Simulation summary

Within r2SCAN+rVV10, AgLaSrS3 (Cmcm) (remark: elastically unstable) is found to have an elastic constant (C11) of 117 GPa, an elastic constant (C12) of 37.2 GPa, an elastic constant (C13) of 28.5 GPa, an elastic constant (C22) of 75.7 GPa, an elastic constant (C23) of 32.0 GPa and an elastic constant (C33) of 87.6 GPa.
Within DFT-r2SCAN, Ti2Co3In (P-3m1) is found to have a magnetisation of 0.29 T and a spin polarisation at Fermi level of 89 %.
Within DFT-r2SCAN, Ag3La5 (P4/mmm) is found to have a states at the Fermi level of 0.99 per eV per atom.
Pd2ZrSc (Fm-3m) was studied in DFT-r2SCAN, where its absorption of a small sphere in water (400 to 700 nm) equals 29 μm²/μm³ and its absorption of a small sphere in water (700 to 1350 nm) equals 6.0 μm²/μm³.
Within DFT-r2SCAN, ZrHfO (P3m1) is found to have a plasma frequency of 4.24 eV, a rms Fermi velocity of 6.72 ×10⁵ m/s, a resistivity times mean free path of 18.8 ×10⁻¹⁶ Ω m², a lowest plasma frequency of 3.53 eV, a highest plasma frequency of 5.39 eV and a resistivity times mean free path along best axis of 12.8 ×10⁻¹⁶ Ω m².
Within r2SCAN+rVV10, NH4Te2 (I-42m) is found to have a nearest neighbours (N–H) of 1.03 Å and a nearest neighbours (H–Te) of 2.88 Å.
Sn3AgPd12 (P4/mmm) was studied in DFT-r2SCAN, where its field gradient Vzz (Ag) equals 0.64 ×10²¹ V/m² and its field gradient's asymmetry (Ag) equals 0.00.
PdCuBr6 (C2/m) was studied in r2SCAN+rVV10, where its hole mass (along [101]) equals 2.1 m_e, its hole mass (at 2° from [10−1]) equals 5.7 m_e and its hole mass (along b) equals 8.4 m_e.